compound	symmetry	method	compression modulus [GPa]
FeRh5Ni2	I4/mmm, tetragonal	PET-OMat-S (machine-learned potential)	196